Computed values

Compound  Space group  Functional  Result
Ca$_{3}$La$_{2}$Pd$_{2}$  C2/m, monoclinic  DFT (r2SCAN)  resistivity times mean free path along worst axis 26.1 ×10⁻¹⁶ Ω m²; spin polarisation of current 7 %
C$_{11}$H$_{16}$BrClNOPt  P$\bar{1}$, triclinic  hybrid DFT (HSE06)  calculated least direct gap 3.54 eV; calculated band gap with spin-orbit coupling 3.40 eV; calculated least direct gap with spin-orbit coupling 3.40 eV